DFT-PBE run on Cd3Zn3S5Se (P3m1), neutral Zn-on-Cd antisite (site 3 of 3), 36-atom cell, from the pure elements (remark: doubtful: it includes the strain energy of another functional's geometry) finished: formation enthalpy = -0.60 eV
PET-OMat-S+D3(BJ) (machine-learned potential) run on Mg2CaCl6 (C2/m, #12), free-standing 2D crystal, thickness of 2 layers finished: energy of cleavage = 0.21 J/m^2
vdW-DF-cx run on 1T-SnSe2, free-standing 2D crystal, thickness of 4 layers finished: EA = 5.42 eV [experiment: SnSe2 (P-3m1): electron affinity = 5.18 eV (n-type)]
DFT-r2SCAN run on NaPt3B (P6/mmm), neutral B vacancy, 30-atom cell, from the pure elements finished: formation enthalpy = 1.86 eV
DFT-PBE run on zinc-blende CdSe (F-43m), Mn substituting for Cd, 1 in 16 finished: maximum site-projected spin moment = 4.526 Bohr magnetons
DFT-PBE run on Li2RhPtGa4 (R-3m), (10-10) surface, 3.8 Å film finished: electron work function = 3.65 eV
DFT (LDA) run on AlBAs2 (R3m, #160), (11-20) facet, t_film = 5.5 Å finished: calculated band gap = 0.45 eV
DFT-PBE run on IrCo (R-3m, #166), neutral V(Co), -1.5% biaxial strain in the (0001) plane (cubic {111}), 32-atom supercell (remark: not the ground state) finished: mean density of states in a window of roughly ±0.4 eV centred on EF = 1.419 states/eV per atom, spin polarization P close to the Fermi level = -13.64 %, cell spin magnetic moment = 24.32 Bohr magnetons, maximum site-projected spin moment = 1.536 Bohr magnetons
RPBE run on TaNbAsP (Imm2, #44) finished: mean density of states in a window of roughly ±0.2 eV centred on EF = 0.170 states/eV per atom
DFT-PBEsol run on CuPt-ordered InGaP2 (R3m), neutral In vacancy, 28-atom cell (remark: doubtful: the moment doesn't fit the electron count, so bands are partly filled on this k-mesh) finished: cell spin magnetic moment = 0.690 Bohr magnetons, maximum site-projected spin moment = 0.144 Bohr magnetons
PET-OMat-S (machine-learned potential) run on Co2Ni3Cu2 (R3m) finished: lowest q = 0 optical phonon frequency ν_opt (minus sign if imaginary) = 59.14 1/cm
DFT-PBEsol run on Ga4AsN3 (P-43m, #215) finished: bulk modulus B = 136 GPa
DFT-PBE run on GaB5Sb3As3 (Cm, #8) finished: calculated band gap = 0.00 eV
DFT-PBE run on c-BAs, neutral V(B), As-rich environment, 32 atoms per supercell finished: formation enthalpy = 2.38 eV
HSE06@PBE run on Mg2SSe (R3m), (11-20) surface, 18.2 Å film finished: calculated band gap = 3.90 eV
SCAN run on GeSn3PO7 (Pmm2, #25), widely separated impurity pair (remark: doubtful: it includes the strain energy of another functional's geometry) finished: pairwise interaction energy ΔE_int (positive = repulsive) = 0.565 eV
DFT-PBE run on MnPd4Zn (P21/m), (010) surface, 8.3 Å film (remark: not the ground state) finished: mean density of states in a window of roughly ±0.2 eV centred on EF = 0.359 states/eV per atom, maximum site-projected spin moment = 4.080 Bohr magnetons
DFT-PBEsol run on YNbO4 (P21, #4), (100) facet, t_film = 5.1 Å finished: mean distance to the closest neighbouring atom = 1.968 Å, extent of the slab's atomic coordinates along the surface normal = 4.340 Å, shortest nearest-neighbor distance = 1.820 Å
DFT-PBEsol run on CsMo3Se3 (P63/m, #176), Cl(Se), 1-in-12 replacement finished: unit-cell edge length a = 9.546 Å, cell length c = 4.467 Å, mean distance between the dopant and its 4 nearest neighbours = 2.605 Å, atomic volume change ΔΩ/Ω0 = -0.252 %
DFT (LDA) run on VPBr (P63mc, #186) finished: magnetic moment per atom = 0.00 μ_B/atom
DFT-PBE run on NbSiC2 (R3m, #160), In(Si), 1-in-7 replacement (remark: doubtful: it includes the strain energy of another functional's geometry) finished: substitution energy = 1.36 eV
DFT-PBEsol run on TiVSi4 (Amm2, #38), (010) facet, t_film = 5.2 Å finished: mean density of states in a window of roughly ±0.2 eV centred on EF = 0.725 states/eV per atom
PBE0@PBE run on Si7Ge (P-43m, #215), Sn(Ge), 1-in-4 replacement finished: calculated widest band gap in the vicinity of the Fermi level = 1.495 eV, calculated HOMO-LUMO energy gap ΔEHL = 1.495 eV
DFT-PBEsol run on MoN (P63/mmc), Mn substituting for Mo (site 1 of 2), 25% Mn finished: mean density of states in a window of roughly ±0.4 eV centred on EF = 0.475 states/eV per atom, spin polarization P close to the Fermi level = 20.02 %, cell spin magnetic moment = 2.112 Bohr magnetons, maximum site-projected spin moment = 2.164 Bohr magnetons